DFT results

compound & space group & system & functional & computed band gap [eV] \\
\hline
CoSc5 & C2/m & -1% biaxial strain in the (001) plane & GAM & 0.0 \\